Calculated properties

Crystal, Symmetry, System, Functional, Remark, Result
iridium oxide, P42/mnm, "rutile-type lattice, shear plane (001), shear direction [010], with relaxation of all other stresses", DFT (PBEsol), -, shear component of the Cauchy stress at an imposed shear strain of 1.4% 1.57 GPa; shear component of the Cauchy stress at an imposed shear strain of 3.5% 3.94 GPa; shear component of the Cauchy stress at an imposed shear strain of 7% 7.87 GPa; shear component of the Cauchy stress at an imposed shear strain of 10.5% 11.8 GPa; shear component of the Cauchy stress at an imposed shear strain of 14% 15.8 GPa; shear component of the Cauchy stress at an imposed shear strain of 17.5% 19.7 GPa
clean (110) surface of GaP, -, "reaction Sb(CH3)3(g) → Sb(CH3)2* + CH3* (dissociative adsorption; Sb(CH3)2 goes to the P atom and CH3 to the Ga atom) at two bonded surface atoms (bare Ga and bare P), simulation cell of area 1.25 nm²", r2SCAN+rVV10, charges from the smooth valence density, "Q_Bader (gas-derived atoms, transition state) 0.10 e; Q_Bader (gas-derived atoms, adsorbed products) 0.00 e"
hexagonal lanthanum oxide, -, "Si-on-La substitution complexed with H in an interstitial position, charge -2, C1 symmetry, local vibrational mode: the 2nd highest of 5", RPBE at r2SCAN's lattice, the structure may be metastable in r2SCAN, ω_harm 882 1/cm
niobium disilicide, P6222, "neutral Nb vacancy defect, Δμi ≤ 0 and vacancy E_f ≥ 0 as the only bounds on the rich limits, no limits from other compounds", r2SCAN meta-GGA, not checked against measurements, E_f (Nb-rich) 3.97 eV; E_f (Si-rich) 2.36 eV